Computed values

[r²SCAN with HSE06 band edges] CuAu-ordered Ga0.5Al0.5As (space group P-4m2), H_As, an ordered alloy: zero phonon line (electron capture at charge +2) = 1.06 eV, relaxation energy (electron capture at charge +2) = 0.39 eV, mean phonon energy (electron capture at charge +2) = 29 meV, lower bound on the Huang Rhys factor (electron capture at charge +2) = 13.6, classical barrier to nonradiative capture (electron capture at charge +2) = 0.29 eV, emission width at 300 K (electron capture at charge +2) = 0.35 eV
[RPBE ΔSCF on r²SCAN+rVV10 geometries] bare NiSi (010) substrate (Pnma axes, b < a, c), C atom (in C2H5Zn; bonded to 2 H, C and Zn, and to Ni of the surface) of reacted ZnEt2 (split into C2H5Zn (on Ni and Si) and C2H5 (on Si)), coverage 0.44 per nm² (remark: not checked against measurements; the thin slab distorts; the surface is metastable, as it has a lower form; other products may be lower): core-level C 1s binding-energy shift (relative to C bonded to 2 H, C and Zn in gaseous ZnEt2, after adding the adsorbate-free surface's work function) = -1.42 eV
[scalar-relativistic r²SCAN] neutral Si atom interacting with a neutral Cs atom in vacuum, lowest electronic state found: highest occupied orbital energy (0.25 Å apart) = -2.83 eV, highest occupied orbital energy (0.3 Å apart) = -3.26 eV, highest occupied orbital energy (0.35 Å apart) = -2.89 eV, highest occupied orbital energy (0.4 Å apart) = -2.10 eV, highest occupied orbital energy (0.45 Å apart) = -2.16 eV, highest occupied orbital energy (0.5 Å apart) = -3.15 eV
[r²SCAN] a-In–Ga–Zn–O with cation ratio In:Ga:Zn = 2:2:1, O atom (bonded to 1 In, 1 Ga and 1 Zn; 3.74 Å from the defect) at interstitial H (charge -1; as a hydroxyl; nearest metals Ga at 2.4 Å, In at 2.4 Å, Zn at 2.5 Å, Zn at 2.7 Å and In at 3.1 Å) (remark: not checked against measurements; a learned potential made the glass; metals trap two of the electrons, and in HSE06 such forms are almost never as stable as charge +1; includes a lasting rearrangement of the glass; without the cell's charged background, about 0.2 eV higher per unit of positive charge; with the core hole its sign may differ): initial-state O 1s binding-energy shift (relative to its element's mean in the defect-free film) = 0.24 eV, initial-state O 1s binding-energy shift (relative to the same atom without the defect) = -0.04 eV
[optB88-vdW//rev-vdW-DF2] the reaction Hf(NH3)CpCl2* → Hf(NH3)CpCl* + Cl* on Hf/N-terminated HfN(100) (remark: this method puts whole depositions too far uphill; the program warned about an electronic state): reaction energy (each species adsorbed separately) = -0.01 eV
[PBEsol] vacancy-compensated Be-doped Pca2₁ Hf0.5Zr0.5O2, Be on 3.12% of cation sites and vacancies on 1.56% of O sites, stress-free, one quasi-random Zr16Hf15BeO63 cell, single domain, axis 1 the long one and 3 along the polarization as counted from fluorite (remark: not checked against measurements): piezoelectric constant e33 = -1.31 C/m², piezoelectric constant e31 = -1.34 C/m², piezoelectric constant e32 = -1.49 C/m², piezoelectric constant e15 = -0.20 C/m², piezoelectric constant e24 = 0.71 C/m²
[rev-vdW-DF2] reaction Rh(cod)(Cp)* + O* → Rh(cyclo[CCHCHCHCH])(cod)* + OH* on Rh(211), cod: 1,5-cyclooctadiene: C-H distance in the transition state (breaking bond) = 1.42 Å, H-O distance in the transition state (forming bond) = 1.32 Å, magnitude of the transition state's imaginary frequency (rigid slab) = 1641 cm-1, net Bader charge on the adsorbate in the transition state = -0.83 e, zero-point correction to the forward barrier = -0.16 eV
[rev-vdW-DF2] TiNBr2(ads) → TiNBr(ads) + Br(ads) on TiN(100) with mixed N/Ti termination (remark: the saddle has no imaginary mode on a rigid slab): Ti-Br distance in the transition state (breaking bond) = 4.27 Å, net Bader charge on the adsorbate in the transition state = -0.92 e, zero-point correction to the forward barrier = -0.02 eV
[r²SCAN on HSE06 geometries] alpha-quartz silica (space group P3_221), Cu_Si, charge 0, spin 3/2, about C2 symmetry, nucleus: O with 2 Si at 1.61 to 1.62 Å, 4.23 Å from the atom with the most spin, mean of 2 alike (remark: in a test radical the isotropic part was over 25% off the all-electron value): isotropic ¹⁷O hyperfine coupling a = -1.21 MHz, axial ¹⁷O hyperfine coupling b (A∥ = a + 2b) = -2.42 MHz
[r²SCAN+rVV10] a-SiCN:H (21 at.% H, Si46N32C26H28), one H2O molecule, at one cell's bottleneck, in a ring of 4 Si, 3 C and 1 N atoms, centred 1.4 Å from the nearest atom of the undisturbed glass, closest contact H to C 1.51 Å, at the transition state (remark: the glass is a bond-switching model; for the intact gas, which may also react with the glass; a lower path may be missing): harmonic wavenumber of the guest with the glass held still (7th highest mode) = 640 cm-1, harmonic wavenumber of the guest with the glass held still (8th highest mode) = 580 cm-1
[r²SCAN+rVV10//rev-vdW-DF2] the reaction CH3CH2CH* → CH3CH2C* + H* on Co(0001) (remark: the same calculation in rev-vdW-DF2 missed its lab check): activation barrier from the adsorbed reactant = 0.21 eV
[r²SCAN] Al vacancy on Al-terminated D513 Ni2Al3(0001), ideal cut, lowest-energy termination (remark: not checked against measurements; this ideal face wouldn't be stable in equilibrium): effective formation energy (against the bulk, stoichiometric crystal at 300 °C) = 1.65 eV